PBEsol with a finer k-mesh on r²SCAN+rVV10 geometries run on Ru/o-ZrO2/Ru stack in short circuit ((111)-oriented Pca2_1 film, (0001)-oriented metal), 6 cation planes thick, hcp Ru strained to fit the film, abrupt single-domain model, polarization counted from cubic fluorite, with 1/2 F added for each outermost cation at its top interface, polarized toward the top interface (remark: not checked against measurements; the film became distorted at an interface; includes any change in the interface's reconstruction) finished: energy change from the stoichiometric interface (relative to F2 at 0 K, uncorrected) = -3.37 eV per F added